DFT results

Crystal; Space group; Functional; ε_inf; ε0 − ε∞; n; Birefringence Δn; Reflectivity below the band gap; αe [Å³ per formula unit]
NiSnOS; No. 2; r²SCAN and HSE06; 8.91; 16.8; 2.99; 0.330; 0.248; 11.6